- TiN(001)–monoclinic HfO₂(010)–TiN(001) sandwich structure, O atom (bonded to 3 Hf at 2.06 to 2.18 Å; 4.4 Å into the monoclinic HfO2(010) from the electrode's outer plane) in a stack: DFT (r2SCAN) (remark: one small model of the interface; the stack has a lower, rebuilt form) ground-state Bader charge of O -1.37 e, number of extra electrons on the core-ionised atom in bands within approximately 1 eV of the Fermi level 0.00